Calculated properties

We ran LDA on TiNbAlC (space group P-3m1, trigonal) (P-3m1 configuration, 0% heteroatomic pairs) and found that its D(E) averaged from about 0.4 eV below to about 0.4 eV above EF is 0.357 states/eV per atom.
We ran PET-OMat-S+D3(BJ) (machine-learned potential) on Cd2AsI (space group P3m1) and found that its Voigt–Reuss–Hill shear modulus is 8.72 GPa, its Hill-averaged Young's modulus is 23.67 GPa, its elastic constant C11 is 59.67 GPa, its elastic constant C12 is 35.20 GPa, its elastic constant C13 is 9.53 GPa and its elastic constant C33 is 37.32 GPa.